{"formula": "bare (111) facet of bixbyite-structured In2O3", "case": "ligand transfer O* + NbCl5 → O-NbCl4* + Cl*, which hands Cl to a top In atom (originally bonded to 5 O), 1.78 nm^2 surface supercell", "xc": "RPBE//r²SCAN+rVV10", "remark": "not checked against measurements", "adsorption energy before reaction (negative if bound) [eV]": -0.90}
{"formula": "CH3CH + O → CH2CH + OH reaction with all species adsorbed on Mo(321)", "xc": "harmonic transition-state theory on r²SCAN+rVV10//rev-vdW-DF2", "remark": "the same calculation in rev-vdW-DF2 missed its lab check on barriers", "log10 of the forward rate constant in s⁻¹ (200 °C, per site at unit coverages)": 1.3, "log10 of the forward rate constant in s⁻¹ (300 °C, per site at unit coverages)": 3.3, "log10 of the forward rate constant in s⁻¹ (400 °C, per site at unit coverages)": 4.7, "log10 of the backward rate constant in s⁻¹ (300 °C, per site at unit coverages)": 2.5}
{"formula": "atomic oxygen adsorbed on rhodium (111)", "xc": "RPBE//rev-vdW-DF2", "remark": "the same calculation in rev-vdW-DF2 missed its lab check", "formation energy (against H2O(g) and H2(g)) [eV]": 0.61}
{"formula": "InCl3 adsorbed on hydroxylated wurtzite ZnO(10-10), with 3.0 terminal OH, 3.0 bridging OH and 3.0 H2O per nm²", "case": "coverage 0.75 per nm², intact", "xc": "r²SCAN+rVV10", "remark": "a bond of the surface opens", "shortest bond from adsorbate In to surface O [Å]": 2.13, "shortest hydrogen bond (O-H···Cl, from the surface's H to the acceptor) [Å]": 2.12, "largest change in In-Cl bond length on adsorption [Å]": 0.252}
{"formula": "amorphous ternary oxide containing indium and zinc in a mole ratio of 1 to 1", "case": "In atom (bonded to 6 O at 2.11 to 2.26 Å), defect-free quenched configuration #2", "xc": "r²SCAN with semicore states", "remark": "such values missed their lab check, which had only other elements; a learned potential made the glass", "quadrupole coupling C_Q of ¹¹⁵In [MHz]": -138}
{"formula": "reaction SiO* → O* + Si* on Si-terminated hexagonal MoSi2(10-11)", "xc": "r²SCAN+rVV10//rev-vdW-DF2", "remark": "not checked against measurements", "reaction energy (each species adsorbed separately) [eV]": -0.40}
{"formula": "InGaZnO4 (IGZO)", "sg": "P2/m, No. 10", "case": "gallium vacancy paired with a hafnium-on-indium substitution (V_Ga–Hf_In), Ga and Zn ordered in rows, charge -1, spin 1/2, on the In site with 6 O at a mean 2.19 Å, about C1 symmetry, nucleus: O with 2 Ga at 1.89 to 1.91 Å and 1 Zn at 2.00 Å, 2.59 Å from the atom with the most spin", "xc": "r²SCAN on HSE06 geometries", "remark": "in a test radical the isotropic part was over 25% off the all-electron value", "isotropic ¹⁷O hyperfine coupling a [MHz]": -7.22, "axial ¹⁷O hyperfine coupling b (A∥ = a + 2b) [MHz]": -8.51}
{"formula": "reaction Ru(dmpd)2* + H* → Ru(dmpd)* + Hdmpd* on Ru(10-11)", "case": "Hdmpd: 2,4-dimethyl-1,3-pentadiene, dmpd: 2,4-dimethylpentadienyl", "xc": "optB88-vdW//rev-vdW-DF2", "remark": "the same calculation in rev-vdW-DF2 missed its lab check; the path may rise further; only an estimate, as no saddle converged", "activation barrier from the separately adsorbed reactants [eV]": 1.28}
{"formula": "the gas-phase dissociative electron attachment e⁻ + MnCp(NH2) → MnCp⁻ + NH2", "xc": "B2GP-PLYP-D3(BJ)//ωB97X-D3(BJ)", "remark": "not checked against measurements", "thermochemical threshold energy at 0 K [eV]": 2.48}
{"formula": "first intermediate in the aqueous cleavage of the Ge-F bond of Ge(OH)3-F by water", "case": "3 further explicit waters, in pure water, associative path; at this point: adduct", "xc": "B3LYP-D4/C-PCM", "Ge-F distance (bond to the leaving group) [Å]": 1.853}
{"formula": "surface reaction BHCl_ads → BCl_ads + H_ads on single-crystal Ni(111)", "xc": "optB88-vdW//rev-vdW-DF2", "remark": "not checked against measurements", "reaction energy (each species adsorbed separately) [eV]": -0.40}
{"formula": "gas-phase formation of NbHCl4 and AlH2Cl from NbCl5 and AlH3 via ligand exchange", "xc": "transition-state theory with Eckart tunneling on ωB97M-V//ωB97X-D3(BJ)", "remark": "not checked against measurements; in ωB97M-V at 300 °C it's limited by collisions, so only an upper bound; overstated, as the saddle lies below the reactants", "log10 of the reaction probability per collision (100 °C, high-pressure limit)": 0.0, "log10 of the reaction probability per collision (200 °C, high-pressure limit)": 0.0, "log10 of the reaction probability per collision (300 °C, high-pressure limit)": 0.0, "log10 of the reaction probability per collision (400 °C, high-pressure limit)": 0.0}